Calculated properties

Formula	Case	Theory	Remark	ΔE_f at -2% biaxial strain in the (001) plane, lowest-energy defect orientation, q = +1, E_F = E_VBM [meV]	Formation enthalpy change of the defect in charge state +1 with uniaxial loading along [110] to +1% strain, preferred orientation, Fermi energy at the valence-band edge [meV]
c-Si	Bi(Si)-Pt(Si), lowest-energy configuration for each charge state	hybrid DFT (HSE06)	the spin is unsure; it may have changed its form	12	-118